Relaxed structures from a DFT study of Al(CH3)3 adsorbed on Rh(211) precovered with 5.6 Cl per nm²

They can include metastable forms and reference structures, such as a clean host or a free molecule. Learned potentials proposed many of the starting structures, and made any amorphous part.

A slab (AlC3Cl6H9Rh72), relaxed in rev-vdW-DF2 with the first 36 atoms held:
91
Lattice="10.4379 0 0 -2.0876 10.227 0 0 0 27.5" pbc="T T F"
Rh 9.394 0.852 6
Rh 7.307 2.557 6
Rh 5.219 4.261 6
Rh 3.131 5.966 6
Rh 1.044 7.67 6
Rh -1.044 9.375 6
Rh 3.479 0 6.778
Rh 1.392 1.704 6.778
Rh -0.696 3.409 6.778
Rh 7.654 5.114 6.778
Rh 5.567 6.818 6.778
Rh 3.479 8.523 6.778
Rh 5.915 0.852 7.556
Rh 3.827 2.557 7.556
Rh 1.74 4.261 7.556
Rh -0.348 5.966 7.556
Rh 8.002 7.67 7.556
Rh 5.915 9.375 7.556
Rh 0 0 8.334
Rh 8.35 1.704 8.334
Rh 6.263 3.409 8.334
Rh 4.175 5.114 8.334
Rh 2.088 6.818 8.334
Rh 0 8.523 8.334
Rh 2.436 0.852 9.112
Rh 0.348 2.557 9.112
Rh 8.698 4.261 9.112
Rh 6.611 5.966 9.112
Rh 4.523 7.67 9.112
Rh 2.436 9.375 9.112
Rh 6.959 0 9.89
Rh 4.871 1.704 9.89
Rh 2.783 3.409 9.89
Rh 0.696 5.114 9.89
Rh -1.392 6.818 9.89
Rh 6.959 8.523 9.89
Rh 9.385 0.841 10.627
Rh 5.214 4.244 10.619
Rh 3.124 5.957 10.647
Rh 1.027 7.662 10.619
Rh 7.31 2.532 10.652
Rh -1.069 9.373 10.652
Rh 1.387 1.697 11.439
Rh 9.735 3.402 11.438
Rh 7.64 5.095 11.402
Rh 1.377 10.209 11.402
Rh 5.55 6.796 11.458
Rh 3.461 8.502 11.458
Rh 5.907 0.836 12.179
Rh 3.829 2.569 12.233
Rh 1.754 4.279 12.194
Rh -0.336 5.969 12.233
Rh 7.988 7.66 12.179
Rh 5.91 9.369 12.24
Rh 0.025 0.003 12.974
Rh 8.348 1.73 12.973
Rh 6.248 3.395 12.96
Rh 4.191 5.086 12.993
Rh 2.058 6.828 12.993
Rh -0.01 8.506 12.96
Rh 2.428 0.825 13.709
Rh 0.395 2.615 13.706
Rh 8.673 4.248 13.709
Rh 6.595 5.946 13.739
Rh 2.419 9.355 13.739
Rh 4.497 7.638 13.825
Rh 4.904 1.754 14.432
Rh -1.35 6.86 14.432
Rh 6.946 8.476 14.486
Rh 4.828 10.206 14.486
Rh 2.861 3.44 14.612
Rh 0.711 5.196 14.612
Al 3.074 5.894 15.116
Cl 9.201 0.617 15.156
Cl 7.351 4.588 15.655
Cl 0.937 9.822 15.654
Cl 0.786 3.094 16.041
H 4.796 8.005 15.963
C 4.12 7.17 16.272
Cl 6.039 1.082 16.412
H 4.894 4.117 16.385
H 0.971 7.324 16.385
Cl 8.204 7.84 16.412
C 3.835 3.849 16.458
C 0.917 6.233 16.458
H 3.731 2.861 16.93
H -0.031 5.937 16.929
H 4.771 6.521 16.878
H 3.356 7.672 16.886
H 3.309 4.556 17.125
H 1.714 5.857 17.127

A slab (AlC3Cl6H9Rh72), relaxed in rev-vdW-DF2 with the first 36 atoms held:
91
Lattice="10.4379 0 0 -2.0876 10.227 0 0 0 27.5" pbc="T T F"
Rh 9.394 0.852 6
Rh 7.307 2.557 6
Rh 5.219 4.261 6
Rh 3.131 5.966 6
Rh 1.044 7.67 6
Rh -1.044 9.375 6
Rh 3.479 0 6.778
Rh 1.392 1.704 6.778
Rh -0.696 3.409 6.778
Rh 7.654 5.114 6.778
Rh 5.567 6.818 6.778
Rh 3.479 8.523 6.778
Rh 5.915 0.852 7.556
Rh 3.827 2.557 7.556
Rh 1.74 4.261 7.556
Rh -0.348 5.966 7.556
Rh 8.002 7.67 7.556
Rh 5.915 9.375 7.556
Rh 0 0 8.334
Rh 8.35 1.704 8.334
Rh 6.263 3.409 8.334
Rh 4.175 5.114 8.334
Rh 2.088 6.818 8.334
Rh 0 8.523 8.334
Rh 2.436 0.852 9.112
Rh 0.348 2.557 9.112
Rh 8.698 4.261 9.112
Rh 6.611 5.966 9.112
Rh 4.523 7.67 9.112
Rh 2.436 9.375 9.112
Rh 6.959 0 9.89
Rh 4.871 1.704 9.89
Rh 2.783 3.409 9.89
Rh 0.696 5.114 9.89
Rh -1.392 6.818 9.89
Rh 6.959 8.523 9.89
Rh 9.388 0.84 10.63
Rh 5.217 4.239 10.644
Rh 3.116 5.956 10.636
Rh -1.05 9.358 10.645
Rh 7.283 2.544 10.656
Rh 1.017 7.656 10.667
Rh 1.372 1.701 11.436
Rh 9.733 3.397 11.401
Rh 7.646 5.088 11.426
Rh 5.55 6.791 11.4
Rh 3.461 8.513 11.406
Rh 1.383 10.203 11.407
Rh 5.928 0.846 12.185
Rh 3.812 2.545 12.229
Rh 1.739 4.27 12.197
Rh -0.337 5.974 12.225
Rh 7.989 7.678 12.194
Rh 5.927 9.377 12.209
Rh 10.402 0.013 12.953
Rh 8.355 1.695 12.97
Rh 6.271 3.428 13.032
Rh 4.171 5.108 13.002
Rh 2.092 6.805 13.03
Rh 0.028 8.513 13.024
Rh 2.427 0.855 13.719
Rh 0.365 2.543 13.715
Rh 8.694 4.259 13.691
Rh 6.589 5.981 13.699
Rh 4.51 7.647 13.698
Rh 2.472 9.365 13.71
Rh 9.007 6.774 14.449
Rh 4.825 1.668 14.498
Rh 2.78 3.394 14.5
Rh 6.932 8.486 14.516
Rh 4.857 10.214 14.485
Rh 0.763 5.215 14.598
Al 3.166 5.878 15.231
Cl -0.247 9.346 15.3
Cl 6.191 3.453 15.427
Cl -0.627 3.464 15.727
Cl 8.753 0.127 15.996
Cl 3.041 10.145 16.147
Cl 7.552 6.965 16.315
C 0.87 6.25 16.445
C 2.768 2.95 16.544
H 1.39 7.218 16.453
H 2.586 1.872 16.659
H -0.182 6.44 16.704
H 5.078 5.952 16.925
C 4.041 6.312 16.945
H 3.733 3.225 16.991
H 1.948 3.508 17.016
H 4.055 7.395 17.136
H 1.29 5.572 17.201
H 3.51 5.816 17.772

A slab (AlC3Cl6H9Rh72), relaxed in rev-vdW-DF2 with the first 36 atoms held:
91
Lattice="10.4379 0 0 -2.0876 10.227 0 0 0 27.5" pbc="T T F"
Rh 9.394 0.852 6
Rh 7.307 2.557 6
Rh 5.219 4.261 6
Rh 3.131 5.966 6
Rh 1.044 7.67 6
Rh -1.044 9.375 6
Rh 3.479 0 6.778
Rh 1.392 1.704 6.778
Rh -0.696 3.409 6.778
Rh 7.654 5.114 6.778
Rh 5.567 6.818 6.778
Rh 3.479 8.523 6.778
Rh 5.915 0.852 7.556
Rh 3.827 2.557 7.556
Rh 1.74 4.261 7.556
Rh -0.348 5.966 7.556
Rh 8.002 7.67 7.556
Rh 5.915 9.375 7.556
Rh 0 0 8.334
Rh 8.35 1.704 8.334
Rh 6.263 3.409 8.334
Rh 4.175 5.114 8.334
Rh 2.088 6.818 8.334
Rh 0 8.523 8.334
Rh 2.436 0.852 9.112
Rh 0.348 2.557 9.112
Rh 8.698 4.261 9.112
Rh 6.611 5.966 9.112
Rh 4.523 7.67 9.112
Rh 2.436 9.375 9.112
Rh 6.959 0 9.89
Rh 4.871 1.704 9.89
Rh 2.783 3.409 9.89
Rh 0.696 5.114 9.89
Rh -1.392 6.818 9.89
Rh 6.959 8.523 9.89
Rh 9.388 0.84 10.63
Rh 5.217 4.239 10.644
Rh 3.116 5.956 10.636
Rh -1.05 9.357 10.645
Rh 7.283 2.544 10.656
Rh 1.017 7.656 10.667
Rh 1.372 1.701 11.436
Rh 9.733 3.398 11.402
Rh 7.646 5.087 11.426
Rh 5.55 6.791 11.4
Rh 3.462 8.513 11.406
Rh 1.383 10.203 11.407
Rh 5.929 0.846 12.185
Rh 3.812 2.545 12.23
Rh 1.74 4.27 12.197
Rh -0.337 5.974 12.226
Rh 7.989 7.678 12.195
Rh 5.928 9.377 12.209
Rh 10.403 0.013 12.953
Rh 8.355 1.695 12.97
Rh 6.272 3.427 13.031
Rh 4.171 5.109 13.002
Rh 2.093 6.806 13.031
Rh 0.029 8.513 13.024
Rh 2.427 0.855 13.719
Rh 0.365 2.544 13.715
Rh 8.694 4.259 13.691
Rh 6.589 5.981 13.699
Rh 4.511 7.647 13.699
Rh 2.472 9.365 13.71
Rh 9.008 6.774 14.449
Rh 4.826 1.669 14.498
Rh 2.78 3.394 14.5
Rh 6.934 8.486 14.517
Rh 4.858 10.214 14.485
Rh 0.762 5.215 14.599
Al 3.167 5.877 15.231
Cl -0.241 9.344 15.3
Cl 6.191 3.457 15.426
Cl -0.627 3.465 15.727
Cl 8.755 0.128 15.995
Cl 3.045 10.15 16.15
Cl 7.559 6.972 16.319
C 0.873 6.246 16.447
C 2.756 2.948 16.544
H 1.387 7.218 16.453
H 2.555 1.873 16.656
H -0.178 6.428 16.713
H 5.083 5.961 16.923
C 4.042 6.309 16.945
H 3.725 3.206 16.992
H 1.946 3.519 17.018
H 4.044 7.392 17.142
H 1.304 5.572 17.2
H 3.518 5.804 17.772

A slab (AlC3Cl6H9Rh72), relaxed in rev-vdW-DF2 with the first 36 atoms held:
91
Lattice="10.4379 0 0 -2.0876 10.227 0 0 0 27.5" pbc="T T F"
Rh 9.394 0.852 6
Rh 7.307 2.557 6
Rh 5.219 4.261 6
Rh 3.131 5.966 6
Rh 1.044 7.67 6
Rh -1.044 9.375 6
Rh 3.479 0 6.778
Rh 1.392 1.704 6.778
Rh -0.696 3.409 6.778
Rh 7.654 5.114 6.778
Rh 5.567 6.818 6.778
Rh 3.479 8.523 6.778
Rh 5.915 0.852 7.556
Rh 3.827 2.557 7.556
Rh 1.74 4.261 7.556
Rh -0.348 5.966 7.556
Rh 8.002 7.67 7.556
Rh 5.915 9.375 7.556
Rh 0 0 8.334
Rh 8.35 1.704 8.334
Rh 6.263 3.409 8.334
Rh 4.175 5.114 8.334
Rh 2.088 6.818 8.334
Rh 0 8.523 8.334
Rh 2.436 0.852 9.112
Rh 0.348 2.557 9.112
Rh 8.698 4.261 9.112
Rh 6.611 5.966 9.112
Rh 4.523 7.67 9.112
Rh 2.436 9.375 9.112
Rh 6.959 0 9.89
Rh 4.871 1.704 9.89
Rh 2.783 3.409 9.89
Rh 0.696 5.114 9.89
Rh -1.392 6.818 9.89
Rh 6.959 8.523 9.89
Rh 9.386 0.838 10.63
Rh 3.121 5.956 10.637
Rh 1.04 7.665 10.646
Rh 7.283 2.547 10.659
Rh 5.215 4.234 10.655
Rh -1.043 9.367 10.65
Rh 1.361 1.709 11.402
Rh 9.724 3.387 11.402
Rh 5.554 6.796 11.4
Rh 1.393 10.197 11.422
Rh 7.657 5.103 11.454
Rh 3.468 8.499 11.452
Rh 5.892 0.83 12.244
Rh 3.838 2.548 12.213
Rh 1.726 4.261 12.213
Rh -0.328 5.957 12.212
Rh 8.014 7.683 12.207
Rh 5.908 9.376 12.181
Rh 8.344 1.685 12.962
Rh 6.287 3.436 13.027
Rh 4.166 5.101 12.963
Rh 2.083 6.8 12.986
Rh 0.009 8.528 13.02
Rh 8.352 10.214 13.006
Rh 2.418 0.865 13.646
Rh 0.338 2.488 13.714
Rh 8.716 4.244 13.73
Rh 6.638 5.974 13.699
Rh 4.496 7.641 13.703
Rh 2.438 9.295 13.896
Rh 6.971 0.028 14.45
Rh 2.806 3.363 14.439
Rh -1.396 6.878 14.442
Rh 7.049 8.581 14.485
Rh 0.794 5.215 14.572
Rh 4.757 1.59 14.73
Cl 6.2 3.369 15.384
Cl 9.669 3.157 15.7
Cl 5.591 6.774 15.721
H 2.563 7.4 15.682
Al 1.056 10.204 15.828
C 2.464 8.469 15.913
Cl 6.378 10.073 16.243
Cl 2.501 4.684 16.296
Cl -0.343 6.518 16.435
H 3.361 8.814 16.445
H 1.617 8.428 16.644
H -1.223 9.511 16.77
C 4.687 1.295 16.872
H 5.764 1.268 17.087
C -0.39 10.121 17.146
H 1.315 0.913 17.32
H 4.231 2.2 17.294
H 4.291 0.438 17.462
H -0.065 9.702 18.112

A slab (AlC3Cl6H9Rh72), relaxed in rev-vdW-DF2 with the first 36 atoms held:
91
Lattice="10.4379 0 0 -2.0876 10.227 0 0 0 27.5" pbc="T T F"
Rh 9.394 0.852 6
Rh 7.307 2.557 6
Rh 5.219 4.261 6
Rh 3.131 5.966 6
Rh 1.044 7.67 6
Rh -1.044 9.375 6
Rh 3.479 0 6.778
Rh 1.392 1.704 6.778
Rh -0.696 3.409 6.778
Rh 7.654 5.114 6.778
Rh 5.567 6.818 6.778
Rh 3.479 8.523 6.778
Rh 5.915 0.852 7.556
Rh 3.827 2.557 7.556
Rh 1.74 4.261 7.556
Rh -0.348 5.966 7.556
Rh 8.002 7.67 7.556
Rh 5.915 9.375 7.556
Rh 0 0 8.334
Rh 8.35 1.704 8.334
Rh 6.263 3.409 8.334
Rh 4.175 5.114 8.334
Rh 2.088 6.818 8.334
Rh 0 8.523 8.334
Rh 2.436 0.852 9.112
Rh 0.348 2.557 9.112
Rh 8.698 4.261 9.112
Rh 6.611 5.966 9.112
Rh 4.523 7.67 9.112
Rh 2.436 9.375 9.112
Rh 6.959 0 9.89
Rh 4.871 1.704 9.89
Rh 2.783 3.409 9.89
Rh 0.696 5.114 9.89
Rh -1.392 6.818 9.89
Rh 6.959 8.523 9.89
Rh 9.382 0.845 10.645
Rh 7.303 2.544 10.642
Rh 5.207 4.254 10.644
Rh 3.128 5.953 10.643
Rh 1.032 7.664 10.645
Rh -1.047 9.362 10.643
Rh 1.375 1.682 11.404
Rh 7.64 5.09 11.404
Rh 3.464 8.498 11.404
Rh 9.731 3.397 11.455
Rh 5.558 6.802 11.454
Rh 1.382 10.212 11.458
Rh 5.915 0.852 12.188
Rh 3.819 2.558 12.213
Rh 1.739 4.262 12.187
Rh -0.353 5.969 12.213
Rh 8.003 7.669 12.188
Rh 5.91 9.377 12.212
Rh 8.341 1.692 13.02
Rh 6.254 3.4 12.977
Rh 4.168 5.099 13.02
Rh 2.078 6.81 12.978
Rh -0.006 8.509 13.023
Rh 8.34 10.219 12.977
Rh 2.442 0.82 13.718
Rh 0.303 2.532 13.724
Rh 8.71 4.231 13.717
Rh 6.569 5.936 13.726
Rh 4.539 7.633 13.712
Rh 2.393 9.348 13.729
Rh 7.029 0.036 14.489
Rh 4.868 1.752 14.46
Rh 2.857 3.457 14.495
Rh 0.699 5.164 14.466
Rh -1.315 6.867 14.495
Rh 6.965 8.569 14.465
Cl 1.347 1.631 15.692
Cl 7.639 5.025 15.706
Cl 3.519 8.435 15.698
Cl 6.456 1.633 16.2
Cl 2.234 4.992 16.203
Cl 8.501 8.402 16.2
H 3.448 0.012 16.8
C 1.57 10.17 17.881
H 4.222 3.388 18.039
H 1.685 9.101 18.119
H 2.75 0.305 18.396
Al 5.224 1.025 18.433
H 4.978 9.431 18.601
C 4.906 2.947 18.783
H 5.827 3.55 18.798
C 6.803 0.103 19.183
H 7.694 0.748 19.23
H 4.424 3.064 19.77
H 4.502 9.993 20.211
